compound, symmetry, system, method, calculated band gap E_g [eV]
rhombohedral RhKS₂, R3m, -, r²SCAN+rVV10, 1.28
orthorhombic Al₃P₂As, Immm, -, HSE, 0.00
tetragonal CoFeMn₂C₄, I-4, "-3.6% uniaxial strain along [001], other dimensions held", SOGGA, 0.00
orthorhombic NiTaTe₅, Cmcm, -, HSE, 0.00